First-principles data

crystal & symmetry & method & long-wavelength limit of the optical refractive index n$_∞$ & high-frequency relative permittivity & index of refraction n for 589 nm light & Δn(λ → ∞) & Δn at 589 nm & photon energy hν at the 1 per micron onset of direct absorption [eV] \\
\hline
ScCsTe$_2$ & R$\bar{3}$m & r2SCAN+rVV10 shifted to the HSE06 gap & 2.64 & 6.96 & 3.25 & 0.183 & 0.609 & 2.17 \\